Compound & Space group & Theory & Calculated Eg [eV] \\
\hline
Ti8Mo2CuNi & I4/mmm & DFT-r2SCAN & 0.0 \\